r2SCAN+rVV10 run on C6H4Cl2N2NiO in P2/c finished: EFG tensor eigenvalue Vzz for Cl = -10.6 ×10²¹ V/m², EFG asymmetry (Cl) = 0.36, absolute value of the nuclear quadrupole coupling constant of chlorine = 20.9 MHz, highest-frequency Cl NQR line = 10.7 MHz
r2SCAN run on Sc2CuGa in Fm-3m (remark: metallic, and in good metals electrons carry most of the heat) finished: K/G = 1.76, longitudinal sound velocity vL = 5.60 km/s, shear sound velocity = 3.18 km/s, average speed of sound = 3.54 km/s, θD = 403 K, κL,min = 0.97 W m⁻¹ K⁻¹